Computed values

* TiMo3Se8 (titanium molybdenum selenide) (space group Pmm2): rVV10 N(E) within ~0.4 eV of E_F 0.396 states/eV per atom
* Sc5As3 (space group P63/mcm), neutral Sc vacancy (15-fold site), 48-atom cell: HSE06 N(E) within ~0.4 eV of E_F 0.561 states/eV per atom
* Mg4Au2Sn intermetallic (space group R-3m), Sn-site Pb, 1 in 4: LDA N(E) within ~0.4 eV of E_F 0.328 states/eV per atom
* Sc3AgRh2Ge3 (scandium silver rhodium germanide) (space group Amm2): r2SCAN+SOC N(E) within ~0.4 eV of E_F 0.483 states/eV per atom
* Nb2Cu3Al intermetallic (space group P6_3/mmc): PBEsol N(E) within ~0.4 eV of E_F 1.108 states/eV per atom, spin polarisation in the vicinity of the Fermi level -11.56 %, max. atomic spin moment m_s 0.277 Bohr magnetons
* AuGeHf4N2 (space group P-6m2): HSE06 N(E) within ~0.4 eV of E_F 0.315 states/eV per atom
* NbTi5Si6 (niobium titanium silicide) (space group Immm), Si-site As (site 1 of 3), 1 in 12: r2SCAN N(E) within ~0.4 eV of E_F 0.547 states/eV per atom
* HfPtNi4 intermetallic (space group F-43m), neutral Hf-on-Ni antisite defect, 24-atom cell: r2SCAN N(E) within ~0.4 eV of E_F 0.826 states/eV per atom
* La2Au3Cu (space group Pmm2), Cd substituting for Au (next to 3 Au), 1 in 12: HSEsol N(E) within ~0.4 eV of E_F 0.577 states/eV per atom
* NbAu2 intermetallic (space group P6/mmm), Au-site In, 1 in 18: r2SCAN+SOC N(E) within ~0.4 eV of E_F 0.512 states/eV per atom
* ZrVMoGe2 (space group Pmc21): LDA N(E) within ~0.4 eV of E_F 0.745 states/eV per atom, formation energy referenced to the P4/mbm phases of V2MoGe2 and Zr2MoGe2 62.84 meV/atom
* CN2VW2 (space group P3m1), neutral vacant C site, 24-atom cell: vdW-DF3-opt1 N(E) within ~0.4 eV of E_F 0.405 states/eV per atom
* Mg2PdIn intermetallic (space group P4/mmm): AM05 N(E) within ~0.4 eV of E_F 0.339 states/eV per atom
* MgHfPd2 intermetallic (space group P6_3/mmc): PBEsol N(E) within ~0.4 eV of E_F 0.591 states/eV per atom
* Heusler Co2MnSi, Co-site Zn, 1 in 16: vdW-DF2 N(E) within ~0.4 eV of E_F 0.407 states/eV per atom, spin polarisation in the vicinity of the Fermi level 46.58 %, total magnetization of the cell 39 Bohr magnetons, max. atomic spin moment m_s 2.920 Bohr magnetons
* Cu2HfIn2Ni2Ti (space group P-4m2), neutral Ti-on-Hf antisite defect, 32-atom cell: HSE06 N(E) within ~0.4 eV of E_F 0.339 states/eV per atom
* MgLa2Y intermetallic (space group P4mm), Y-site Hf, 1 in 8: PBEsol N(E) within ~0.4 eV of E_F 1.209 states/eV per atom
* ScTi3Fe8 intermetallic (space group R3m), Fe-site Mo (site 1 of 4), 1 in 24: PBEsol (remark: doubtful) N(E) within ~0.4 eV of E_F 1.063 states/eV per atom, spin polarisation in the vicinity of the Fermi level -10.20 %, total magnetization of the cell 28.92 Bohr magnetons, max. atomic spin moment m_s 1.664 Bohr magnetons
* As2Ga5Sb3 (space group Cm), neutral As-on-Sb antisite defect (site 1 of 3), 30-atom cell: r2SCAN N(E) within ~0.4 eV of E_F 0.030 states/eV per atom
* CaMnRuSi2 (calcium manganese ruthenium silicide) (space group I-4m2), Si-site Ga, 1 in 10: PBEsol N(E) within ~0.4 eV of E_F 0.552 states/eV per atom, spin polarisation in the vicinity of the Fermi level -9.02 %, total magnetization of the cell 11.86 Bohr magnetons, max. atomic spin moment m_s 2.547 Bohr magnetons
* Mo3S5Se3Ti (space group Cm), Mo-site Sb (site 3 of 3), 1 in 6: rVV10 N(E) within ~0.4 eV of E_F 0.340 states/eV per atom
* AsBiSe (space group Pnma): PBEsol N(E) within ~0.4 eV of E_F 0.122 states/eV per atom
* Nb4W2RuCu (space group R-3m): r2SCAN N(E) within ~0.4 eV of E_F 0.547 states/eV per atom
* HgMoNi2 intermetallic (space group P4/mmm): LDA N(E) within ~0.4 eV of E_F 0.721 states/eV per atom
* ScPd6Sb (scandium palladium antimonide) (space group P4/mmm): r2SCAN+D3(BJ)-ATM N(E) within ~0.4 eV of E_F 0.390 states/eV per atom
* LaCo2 intermetallic (space group P6/mmm), La-site Lu, 1 in 8: PBEsol N(E) within ~0.4 eV of E_F 1.077 states/eV per atom, spin polarisation in the vicinity of the Fermi level -47.94 %, total magnetization of the cell 10.22 Bohr magnetons, max. atomic spin moment m_s 0.759 Bohr magnetons
* Zr5NiPt2 intermetallic (space group P-4m2): SCAN N(E) within ~0.4 eV of E_F 0.795 states/eV per atom
* BTeZr2 (space group P6_3/mmc): LDA N(E) within ~0.4 eV of E_F 0.456 states/eV per atom
* Ti3SnC (titanium tin carbide) (space group Cmcm), neutral vacant C site, 30-atom cell: r2SCAN N(E) within ~0.4 eV of E_F 0.743 states/eV per atom
* CrPt6Sb (space group P4/mmm): MS-PBEl N(E) within ~0.4 eV of E_F 0.853 states/eV per atom, spin polarisation in the vicinity of the Fermi level 44.40 %, max. atomic spin moment m_s 3.242 Bohr magnetons
* Hf4Co7Ge6 (space group Im-3m), V substituting for Co (6-fold site), 1 in 14: HSE06 N(E) within ~0.4 eV of E_F 0.300 states/eV per atom
* As3Nb5P5Ta3 (space group P1), P-site Bi (next to 6 Nb), 1 in 10: HSE06 N(E) within ~0.4 eV of E_F 0.159 states/eV per atom